When Ni-site Bi (Bi_Ni) in NiV3 [Pm-3n] (1 out of 8) is calculated with r²SCAN+rVV10, the energy of substitution is 2.18 eV.
When the (11-20) facet of Ga4HgSb4Te [R3m] (8.7 Å thin film) is calculated with optPBE-vdW (remark: doubtful: it includes the strain energy of another functional's geometry), the surface energy per unit area is 0.43 J/m^2.
When the (001) facet of Cu5Au6 [Immm] (17.8 Å thin film) is calculated with r²SCAN+SOC, the work function φ is 4.97 eV.
We ran LDA on pyrite-type PbO2 [Pa-3] (remark: doubtful: it includes the strain energy of another functional's geometry) and found that its E_f is -1.22 eV/atom. Experimentally, PbO2 (P42/mnm) has a formation enthalpy of -66.1 kcal/mol, or -0.955 eV/atom (298 K).
When Na2FeGeS4 [I-4] is calculated with PBEsol, the highest spin magnetic moment among all atomic sites is 3.049 μB.
When PtRuP [F-43m] is calculated with HSE06, the calculated band gap Eg is 0.00 eV.
When the (010) surface of HgZn3STe3 [Amm2] (21.2 Å film) is calculated with HSE06, the avg. NN distance rNN is 2.524 Å, the slab thickness between the outermost nuclei is 21.79 Å and the smallest interatomic separation is 2.340 Å.
We ran SCAN+rVV10 on a neutral Yb-site vacancy (V_Yb) in RuYb2H6 [Fm-3m] (36 atoms/cell) (remark: 4f levels left out; 4f moments left out) and found that its net spin magnetization integrated over the cell is 2 μB and its highest spin magnetic moment among all atomic sites is 0.439 μB.
We ran LDA on TiZr2Mg2 [I4/mmm] (remark: doubtful: it includes the strain energy of another functional's geometry) and found that its E_f is -0.01 eV/atom.
We ran r²SCAN+D3(BJ) on neutral antisite Hf on the Zr sublattice (Hf_Zr) (site 3 of 3) in Zr6HfN7 [C2/m] (28-atom simulation cell, with respect to the elemental phases) and found that its formation enthalpy is 0.12 eV.
We ran PET-OMAD-S (machine-learned potential) on TiScP [P4/nmm] and found that its cell volume per atom is 16.1 Å³ per atom.
When neutral antisite Ti on the Mg sublattice (Ti_Mg) in In3TiMg2S8 [R-3m] (28 atoms/cell) is calculated with r²SCAN, the net spin magnetization integrated over the cell is 3.989 μB and the highest spin magnetic moment among all atomic sites is 1.219 μB.
We ran HSE12s on As substituting for Ge in TaGe [P213] (1 in 16) and found that its mean density of states in a window of roughly ±0.4 eV centred on EF is 0.270 states/eV per atom.
We ran r²SCAN+rVV10 on Cr-site vanadium in CoCrO4 (cobaltous chromate) [C2/c] (1 out of 6) and found that its net spin magnetization integrated over the cell is 19 μB.
We ran r²SCAN on the (11-20) facet of Ga2In3PSb4 [R3m] (6.6 Å thin film) and found that its surface energy per unit area is 0.43 J/m^2.
We ran r²SCAN on the (100) facet of PdPtZr6 [I4/mmm] (11.7 Å thin film) and found that its surface energy per unit area is 1.67 J/m^2.